When In16O23N (P1) is calculated with r2SCAN+rVV10, the largest atomic spin magnetic moment is 0.670 Bohr magnetons.
We ran GGA-PBEsol on TaV2MoO6 (R3) (remark: doubtful) and found that its magnetic moment per atom is 0.30 μ_B/atom.
When ordered Al0.5In1.5SbBi (Fmm2) is calculated with optB88-vdW, the N(E) within ~0.4 eV of EF is 0.379 states/eV per atom.
When AlIn2GaTe4 (I222) is calculated with r2SCAN meta-GGA, the ΔEf is -0.22 eV atom⁻¹.
When a (010) slab of ScInAlN3 (Imm2) (6.7 Å film) is calculated with GGA-PBEsol, the electron affinity (EA) is 2.90 eV.
We ran GGA-PBEsol on Co3Se4 (C2/m) and found that its N(E) within ~0.2 eV of EF is 0.790 states/eV per atom, its near-EF spin polarization is -8.19 % and its largest atomic spin magnetic moment is 0.138 Bohr magnetons.
We ran HSE06@PBE on ordered Sn0.5Si0.5O2 (Cmmm) and found that its calculated VBM–CBM gap is 3.66 eV.
We ran DFT-LDA on a (010) slab of ordered GeS0.2Te0.8 (Cm) (6.1 Å film) and found that its electron affinity (EA) is 4.52 eV.
We ran DFT-LDA on the (010) surface of MgZn2S3 (Cc) (17.2 Å film) and found that its E_vac − E_VBM is 6.21 eV.
When a (110) slab of CrFeCoSi (F-43m) (4.0 Å film) is calculated with GGA-PBE, the mean nearest-neighbour (NN) spacing is 2.360 Å, the film thickness (nucleus to nucleus) is 2.226 Å and the smallest interatomic separation is 2.335 Å.
When the (010) surface of Pt2Mo-type VNi2 (Immm) (5.3 Å film) is calculated with r2SCAN meta-GGA (remark: doubtful: it includes the strain energy of another functional's geometry), the γ_surf is 3.20 J/m^2.
When a (001) slab of B20 MnGe (4.8 Å film) is calculated with GGA-PBEsol (remark: doubtful: it includes the strain energy of another functional's geometry), the γ_surf is 1.59 J/m^2.